First-principles data

TaPt5 (Cmmm), (010) surface, 11.8 Å film by HSE12 (remark: doubtful: it includes the strain energy of another functional's geometry) → surface energy 1.66 J/m²
VGe2 (P6222), (11-20) surface, 6.3 Å film by DFT-LDA (remark: doubtful: it includes the strain energy of another functional's geometry) → surface energy 1.61 J/m²